Ti₂W₅ in C2/m was studied in r2SCAN, where its unit-cell parameter a equals 10.03 angstrom, its length of lattice vector b equals 3.173 angstrom, its lattice constant c equals 7.105 angstrom, its ρ equals 15.05 g/cm^3, its average distance from each atom to its closest neighbor equals 2.712 angstrom and its β angle of the conventional unit cell equals 97.95 degrees. Within PBEsol, Pd₆Au₅Ag in P2/m is found to have a frequency of the lowest Γ-point optical mode (negative values denote imaginary frequencies) of 66.96 cm⁻¹. Within r²SCAN+D3(BJ), C₂F₆Hg₂O₆S₂ in P1̄ (P = 1.5 GPa) (remark: doubtful) is found to have a hole effective mass (harmonic mean over directions) of 4.975 m₀. Pd₄CuIn in C2/m was studied in PBEsol, where its calculated electronic band gap equals 0.00 eV. ZrTi₅S₈ in Cmmm (-1.5% strain applied along the [001] axis) was studied in MACE-MPA-0 (machine-learned potential), where its strain energy per atom equals 1.199 meV per atom and its axial stress under uniaxial loading (tensile positive) equals -1.516 GPa. Within r2SCAN, Sn₂GePb₅ in Amm2 is found to have an E_form of 0.17 eV/atom. AlTi₂NbN₄ in R3m was studied in PBEsol, where its N(E) within ~0.2 eV of E_F equals 0.282 states/eV per atom. InB3As4 in Cm was studied in rSCAN, where its N(E) within ~0.2 eV of E_F equals 0.207 states/eV per atom. Ni3In in P63/mmc (at 4 GPa) was studied in HSE06 (remark: doubtful), where its average volume per atom equals 12.8 Å^3/atom. V₂Ni₃Pd₃ in Fmmm was studied in WC, where its N(E) within ~0.2 eV of E_F equals 1.188 states/eV per atom, its spin polarization near E_F equals 93.97 % and its maximum local spin moment equals 1.237 μB. Ru₇Pt in P6̄m2 was studied in MACE-MPA-0 (machine-learned potential), where its average volume per atom equals 14.1 Å^3/atom. AlGeTaO₆ in P4₂nm was studied in r2SCAN, where its hole effective mass (harmonic mean over directions) equals 1.623 m₀. Within HSE06, K₂SiS₃ in C2/m is found to have a calculated E_g^dir of 3.925 eV. GeSc4Se7 in P-3m1 was studied in rev-vdW-DF2, where its CBM effective mass equals 0.84 m₀. Within r2SCAN, Ba₂Lu₂S₅ in Ima2 is found to have an average volume per atom of 29.5 Å^3/atom. Within r2SCAN, CrV2NbN4 in I-4m2 is found to have a N(E) within ~0.2 eV of E_F of 0.641 states/eV per atom, a spin polarization near E_F of 63.94 % and a maximum local spin moment of 2.878 μB.